At the r²SCAN level, Ru₃VSi₂ [P4/mmm, no. 123] shows a wavelength of the dip in R(λ) of 720 nm and a reflectance at the local minimum of the reflection spectrum of 47 %.
At the r²SCAN level, In₁₂GeBi₃ [P4/mmm, no. 123] shows a wavelength of the dip in R(λ) of 600 nm and a reflectance at the local minimum of the reflection spectrum of 79 %.
According to r²SCAN, Co₂LaGeB [I4mm, no. 107] has a wavelength of the dip in R(λ) of 530 nm and a reflectance at the local minimum of the reflection spectrum of 40 %.
According to r²SCAN, Mg₇Y [P6̄m2, no. 187] has a wavelength of the dip in R(λ) of 400 nm and a reflectance at the local minimum of the reflection spectrum of 66 %.